Calculated properties

When hydrogen in-diffusion at Rh(100) (the most weakly bound atom of an adsorbed layer of 10.4 H atoms/nm² (6 per cell), with the others left on the surface, from its most stable site up to 2.15 Å deep to that 2.15 to 4.3 Å deep, no tunneling) is calculated with BEEF-vdW + harmonic transition-state theory on rescaled rev-vdW-DF2 geometries and vibrations (remark: not checked against measurements; the saddle leads to a state with another adatom moved), the decimal logarithm of the rate constant k in reciprocal seconds at 200 °C is 8.5, the decimal logarithm of the rate constant k in reciprocal seconds at 300 °C is 9.3 and the decimal logarithm of the rate constant k in reciprocal seconds at 400 °C is 9.8.

When diffusion of subsurface N toward the Si-terminated PtSi(011) surface (axes b < a < c, 1.3 N atoms/nm², from its most stable site 2.37 to 4.73 Å deep to that up to 2.37 Å deep) is calculated with BEEF-vdW + harmonic transition-state theory on rescaled rev-vdW-DF2 geometries and vibrations (remark: not checked against measurements), the decimal logarithm of the rate constant k in reciprocal seconds at 200 °C is 4.0, the decimal logarithm of the rate constant k in reciprocal seconds at 300 °C is 5.6 and the decimal logarithm of the rate constant k in reciprocal seconds at 400 °C is 6.7.

We ran BEEF-vdW + harmonic transition-state theory on rescaled rev-vdW-DF2 geometries and vibrations on inward migration of O at the mixed Mo/Si-terminated (110) surface of tetragonal MoSi₂ (1.9 O atoms/nm², from its most stable site on the surface to that up to 2.15 Å deep) (remark: not checked against measurements) and found that its decimal logarithm of the rate constant k in reciprocal seconds at 200 °C is -11.8, its decimal logarithm of the rate constant k in reciprocal seconds at 300 °C is -7.4 and its decimal logarithm of the rate constant k in reciprocal seconds at 400 °C is -4.3.

When the reaction Si-O + CH3OH → Si-OCH3 + H-O of one molecule with one Si-O bond in amorphous SiO₂ (OH/Si = 1/6, modeled as Si₃₆O₇₅H₆) (at one 1.63 Å bond picked for a low transition state, with the attacked Si bonded to 4 O, and the leaving O to 2 Si at an angle of 138° to the bond) is calculated with transition-state theory on r2SCAN+rVV10 (remark: not checked against measurements; the glass is a bond-switching model; may be several orders of magnitude too high; no tunnelling or back reaction), the lg k at 25 °C (rate constant k in s⁻¹, reactant molecule already beside the bond) is 2.0 and the log₁₀ k_eff (effective rate per bond in s⁻¹, equilibrium with 1 bar gas, 25 °C) is 2.0.

We ran rev-vdW-DF2 + harmonic transition-state theory on penetration of atomic silicon into the aluminum-terminated (110) surface of Al₃Ti (1.4 Si atoms/nm², from its most stable site on the surface to that up to 2.15 Å deep) (remark: not checked against measurements; metastable, as a structure with a displaced host atom lies lower; a lower minimum on the outer side makes the barrier from there higher; the saddle leads to a state with a displaced host atom) and found that its decimal logarithm of the rate constant k in reciprocal seconds at 200 °C is -4.6, its decimal logarithm of the rate constant k in reciprocal seconds at 300 °C is -1.6 and its decimal logarithm of the rate constant k in reciprocal seconds at 400 °C is 0.4.

We ran transition-state theory on r2SCAN+rVV10 on the reaction Ge-Se + HCl → Ge-Cl + H-Se of one molecule with one Ge-Se bond in a-GeSe₂ (at one 2.38 Å bond picked as typical, with the attacked Ge bonded to 4 Se, and the leaving Se to 2 Ge at an angle of 80° to the bond) (remark: not checked against measurements; a learned potential made the glass; may be several orders of magnitude too high; the highest of 2 saddles; no tunnelling or back reaction) and found that its lg k at 25 °C (rate constant k in s⁻¹, reactant molecule already beside the bond) is -8.1 and its log₁₀ k_eff (effective rate per bond in s⁻¹, equilibrium with 1 bar gas, 25 °C) is -8.3.

We ran transition-state theory on r2SCAN+rVV10 on the reaction B-C + CH3OH → B-OCH3 + H-C of one molecule with one B-C bond in Si₂₈B₂₄N₅₄C₈H₁₀ model of amorphous SiBCN with 8 at.% hydrogen (at one 1.55 Å bond picked as typical, with the attacked B bonded to 2 N and 1 C, and the leaving C to 2 B and 2 Si at angles of 99°, 111° and 118° to the bond) (remark: not checked against measurements; the glass is a bond-switching model; this glass's gap and easiest reactions may be those of defects; no tunnelling or back reaction) and found that its lg k at 400 °C (rate constant k in s⁻¹, reactant molecule already beside the bond) is -5.5, its log₁₀ k_eff (effective rate per bond in s⁻¹, equilibrium with 1 bar gas, 400 °C) is -8.7, its lg k at 900 °C (rate constant k in s⁻¹, reactant molecule already beside the bond) is 2.0 and its log₁₀ k_eff (effective rate per bond in s⁻¹, equilibrium with 1 bar gas, 900 °C) is -3.3.

We ran r2SCAN+rVV10 + harmonic transition-state theory on rescaled rev-vdW-DF2 geometries and vibrations on outward diffusion of O at the TiN(100) surface (1.4 O atoms/nm², from its most stable site 2.15 to 4.3 Å deep to that up to 2.15 Å deep) (remark: not checked against measurements) and found that its decimal logarithm of the rate constant k in reciprocal seconds at 200 °C is -9.7, its decimal logarithm of the rate constant k in reciprocal seconds at 300 °C is -5.7 and its decimal logarithm of the rate constant k in reciprocal seconds at 400 °C is -2.9.